| Crystal | Space group | Case | Functional | Remark | Result |
|---|---|---|---|---|---|
| InGaAs2 | - | recoiling Ga atom, CuAu-ordered zinc blende structure, bonded to 4 As, 144-atom cell at 0 K, kicked about 3° off [100], 51° from pointing at a bonded neighbour, on a line that passes 1.9 Å from the As atom 4.5 Å ahead, one trajectory after a recoil of 17.2 eV | r2SCAN molecular dynamics | - | potential energy increase ΔU with respect to the ideal lattice after 6.22 fs 0.74 eV; potential energy increase ΔU with respect to the ideal lattice after 7.89 fs 1.14 eV; potential energy increase ΔU with respect to the ideal lattice after 11.29 fs 2.08 eV; potential energy increase ΔU with respect to the ideal lattice after 18.45 fs 3.73 eV; potential energy increase ΔU with respect to the ideal lattice after 26.06 fs 4.18 eV; potential energy increase ΔU with respect to the ideal lattice after 39.85 fs 4.27 eV |
| WSe$_{2}$ | - | Se recoil, 2H polytype, 3-fold W-coordinated, 150-atom supercell at 0 K, r2SCAN+rVV10 lattice constants, recoil along [-0.18 -0.82 1 0.12], 50° from the nearest bond direction, impact parameter 0.8 Å to the W atom 4.1 Å ahead, single trajectory at a 51.4 eV recoil | r2SCAN molecular dynamics | - | potential energy increase ΔU with respect to the ideal lattice after 61.3 fs 20.40 eV; potential energy increase ΔU with respect to the ideal lattice after 91.77 fs 30.03 eV; potential energy increase ΔU with respect to the ideal lattice after 139.07 fs 36.96 eV; potential energy increase ΔU with respect to the ideal lattice after 205.62 fs 34.75 eV; potential energy increase ΔU with respect to the ideal lattice after 311.57 fs 33.93 eV; potential energy increase ΔU with respect to the ideal lattice after 463.52 fs 28.41 eV |
| InGaZnO$_{4}$ | - | O recoil, layered structure with Ga/Zn ordering, lattice parameters b < a < c, bonded to 1 Ga and 3 In, 182-atom cell, 0 K, knock-on direction [-1 0.49 -0.37], 60° away from the nearest bond direction, path passing 0.8 Å from the Zn atom 3.7 Å ahead, one trajectory after a 20.6 eV recoil | r²SCAN | not checked against measurements; may be off, as a trajectory didn't conserve energy well; may depend on the k-points and the cell's size | trajectory's peak potential energy above that of the defect-free crystal 16.61 eV |
| AlF$_{3}$ | - | Al recoil, α-AlF$_{3}$ structure, struck atom bonded to 6 F, 176-atom cell, T = 0 K, recoil along [0.3 0.7 -1 0.59] (four-index hexagonal axes), 9° off the nearest bond vector, passing 0.3 Å from the F atom 1.8 Å ahead, one 67.5 eV recoil run | r2SCAN molecular dynamics | - | potential energy increase ΔU with respect to the ideal lattice after 406.86 fs 18.98 eV; potential energy increase ΔU with respect to the ideal lattice after 609.67 fs 12.23 eV |
| HfO$_{2}$ | - | O recoil, 192-atom baddeleyite supercell (monoclinic, a < b < c, β = 99°) at 0 K, recoiling atom bonded to 4 Hf, launched along [1 0.58 -0.25] 31° away from a bonded-neighbour direction, passing the O atom 2.8 Å ahead at 1.0 Å, one trajectory, recoil energy 35.7 eV | RPBE on r2SCAN geometries | not checked against measurements | trajectory's peak potential energy above that of the defect-free crystal 25.44 eV |
| BN | F$\bar{4}$3m | B recoil, E$_{recoil}$ = 117 eV, single run, T = 0 K, N = 184 atoms, CN = 4 (N), PKA direction [0.27 -0.77 1], 48° off the PKA→N bond vector, impact parameter b = 0.6 Å to B 2.5 Å ahead | RPBE on r2SCAN geometries | not checked against measurements | trajectory's peak potential energy above that of the defect-free crystal 81.82 eV |